With rev-vdW-DF2, we obtain for Zr2N2BrI (Pmm2) a volume of 23 Å³ per atom. Calculations on GdNiPd3In (R3m) with PBEsol yield a volume of 17 Å³ per atom.